First-principles data

Task: estimate the HSE06 (partly with r2SCAN force constants) + T-matrix and Boltzmann transport result for Pt incorporated on the C sublattice in zinc-blende silicon carbide (1×10²⁰ cm⁻³ of defects in the +2 charge state, neglecting phonon-carrier scattering) (remark: the same calculation in r2SCAN missed its lab check on dopants that give free carriers; the defect's scattering is probably a little low; from a small supercell, whose images affect the defect strongly).
Answer: lattice thermal conductivity at 300 K with a boundary scattering length of 20 nm 30.2 W/(m·K), lattice thermal conductivity at 300 K with a boundary scattering length of 100 nm 67.7 W/(m·K) and lattice thermal conductivity at 300 K with a boundary scattering length of 1000 nm 112 W/(m·K)